Simulation summary

trigonal In2SrH2 in P-3m1 by optB88-vdW => electronic DOS in a window of about ±0.2 eV centered on the Fermi energy 0.059 states/eV per atom
tetragonal CuAg2Co in P4/mmm by r2SCAN meta-GGA => electronic DOS in a window of about ±0.2 eV centered on the Fermi energy 0.398 states/eV per atom, mean Fermi speed 5.744 10⁵ m/s, spin polarisation near the Fermi level -31.22 %, largest on-site spin moment 2.096 μ_B
TiRh2Ge2 in I4/mmm by GGA-PBEsol => electronic DOS in a window of about ±0.2 eV centered on the Fermi energy 0.573 states/eV per atom, VRH shear modulus G 40.97 GPa, polycrystalline Young's modulus (Hill) 113.9 GPa, elastic constant C11 224.5 GPa, elastic constant C12 148.7 GPa, elastic constant C13 127.8 GPa
orthorhombic VWSiGe3 in Amm2 by LAK => electronic DOS in a window of about ±0.2 eV centered on the Fermi energy 0.340 states/eV per atom
tetragonal Ag5YSb in P4/mmm by sX-LDA => electronic DOS in a window of about ±0.2 eV centered on the Fermi energy 0.485 states/eV per atom
MoPt2-type Pt2W by HSE12 => electronic DOS in a window of about ±0.2 eV centered on the Fermi energy 0.388 states/eV per atom, mean Fermi speed 7.467 10⁵ m/s
hexagonal Ga3Au2Y in P6/mmm, lattice parameters set to YRh2Ga3 values by HSEsol => electronic DOS in a window of about ±0.2 eV centered on the Fermi energy 0.233 states/eV per atom
hexagonal Co5Mo in P-62m by optB88-vdW => electronic DOS in a window of about ±0.2 eV centered on the Fermi energy 1.109 states/eV per atom, spin polarisation near the Fermi level -19.12 %, largest on-site spin moment 0.885 μ_B
AlB2-type Ga2Ba by HSE12s => electronic DOS in a window of about ±0.2 eV centered on the Fermi energy 0.501 states/eV per atom, mean Fermi speed 3.668 10⁵ m/s
hexagonal Al3Cu2La in P6/mmm by LDA+SOC => electronic DOS in a window of about ±0.2 eV centered on the Fermi energy 0.319 states/eV per atom
tetragonal ZnRh2Hf in I4/mmm, lattice parameters set to TaRh2Zn values by DFT-LDA => electronic DOS in a window of about ±0.2 eV centered on the Fermi energy 0.403 states/eV per atom, mean Fermi speed 6.330 10⁵ m/s
tetragonal CuNiAs in P4/nmm, lattice parameters set to NiZnAs values by HSE06 hybrid DFT => electronic DOS in a window of about ±0.2 eV centered on the Fermi energy 0.514 states/eV per atom
bcc vanadium, uniaxially strained by -0.75% along [111] by DFT-LDA (remark: doubtful: the average over energy may be far from the value at the Fermi level itself, and can even change the other way) => electronic DOS in a window of about ±0.2 eV centered on the Fermi energy 1.797 states/eV per atom
tetragonal Zn4SrSi3 in P4/mmm, lattice parameters set to CaZn4Si3 values by r2SCAN meta-GGA => electronic DOS in a window of about ±0.2 eV centered on the Fermi energy 0.186 states/eV per atom
trigonal Mo4NbW in P-3m1 by r2SCAN+rVV10 => electronic DOS in a window of about ±0.2 eV centered on the Fermi energy 0.490 states/eV per atom
trigonal AlGa2BSb4 in P3m1, ε_biax = +1% in the (0001) plane by r2SCAN+SOC => electronic DOS in a window of about ±0.2 eV centered on the Fermi energy 0.034 states/eV per atom, strain energy 2.203 meV per atom, average in-plane stress (tensile positive) 1.309 GPa
tetragonal ZnCa2SrBa in P4/mmm by r2SCAN+SOC => electronic DOS in a window of about ±0.2 eV centered on the Fermi energy 1.237 states/eV per atom
tetragonal Ti4Ag in I4/mmm, lattice parameters set to AgAl4 values by GGA-PBEsol => electronic DOS in a window of about ±0.2 eV centered on the Fermi energy 1.235 states/eV per atom
cubic AgIrSc2 in Fm-3m, lattice parameters set to Sc2IrCu values by GGA-PBEsol => electronic DOS in a window of about ±0.2 eV centered on the Fermi energy 0.577 states/eV per atom, mean Fermi speed 4.792 10⁵ m/s
monoclinic Au2Ge2BiSb in Pm, uniaxially strained by -1% along [001] by r2SCAN+SOC => electronic DOS in a window of about ±0.2 eV centered on the Fermi energy 0.428 states/eV per atom
PtSi4C4Sn in P3m1, +1% biaxial strain in the (11-20) plane by MS2 => electronic DOS in a window of about ±0.2 eV centered on the Fermi energy 0.153 states/eV per atom
monoclinic SnSeTe in C2/m, lattice parameters set to PtSeTe values by PBEsol+SOC => electronic DOS in a window of about ±0.2 eV centered on the Fermi energy 0.326 states/eV per atom
TiCuGeSi in P4/nmm by r2SCAN meta-GGA => electronic DOS in a window of about ±0.2 eV centered on the Fermi energy 0.489 states/eV per atom
TiCuAl6 in P4/mmm by r2SCAN meta-GGA => electronic DOS in a window of about ±0.2 eV centered on the Fermi energy 0.514 states/eV per atom
SrYGa4 in I-4m2 by DFT-LDA => electronic DOS in a window of about ±0.2 eV centered on the Fermi energy 0.593 states/eV per atom
tetragonal Mn2Sr2OSe2F2 in I4/mmm, external pressure of 12 GPa by PBEsol+SOC (remark: doubtful) => electronic DOS in a window of about ±0.2 eV centered on the Fermi energy 0.455 states/eV per atom
beta-ZrSi in Cmcm, -1.2% uniaxial strain along [010] by r2SCAN+SOC => electronic DOS in a window of about ±0.2 eV centered on the Fermi energy 0.267 states/eV per atom, strain energy 2.543 meV per atom, σ (uniaxial, tension positive) -3.898 GPa
SrRhGa in P4/nmm, -0.75% biaxial strain in the (001) plane by GGA-PBEsol => electronic DOS in a window of about ±0.2 eV centered on the Fermi energy 0.328 states/eV per atom, strain energy 1.130 meV per atom, average in-plane stress (tensile positive) -0.930 GPa
trigonal Zr3C2 in P-3m1, ε_biax = +0.75% in the (11-20) plane by r2SCAN meta-GGA => electronic DOS in a window of about ±0.2 eV centered on the Fermi energy 0.502 states/eV per atom, strain energy 1.657 meV per atom, average in-plane stress (tensile positive) 2.232 GPa
trigonal ZrHfS3Te in P3m1, ε_biax = -0.75% in the (0001) plane by r2SCAN+D3(BJ) => electronic DOS in a window of about ±0.2 eV centered on the Fermi energy 0.198 states/eV per atom, strain energy 1.278 meV per atom, average in-plane stress (tensile positive) -1.038 GPa
cubic GaMg3 in Pm-3m by HSE06 hybrid DFT => electronic DOS in a window of about ±0.2 eV centered on the Fermi energy 0.351 states/eV per atom, mean Fermi speed 10.61 10⁵ m/s
MgHfIrZn in F-43m, on the lattice of MgTiIrZn by r2SCAN meta-GGA => electronic DOS in a window of about ±0.2 eV centered on the Fermi energy 0.490 states/eV per atom, mean Fermi speed 5.220 10⁵ m/s, isotropically averaged Drude plasma energy 4.970 eV, product of resistivity and electron mean free path, averaged over directions 10.87 10⁻¹⁶ Ω m²